We ran DFT-PBEsol on BaSrCaFeO₅ (Imm2) and found that its near-Fermi-level density of states (DOS, window half-width ≈ 0.4 eV) is 0.330 states/eV per atom and its spin polarisation in the vicinity of the Fermi level is -83.53 %.